r2SCAN run on Zr3Cu4Ga4 (#71) finished: E_form = -0.48 eV atom⁻¹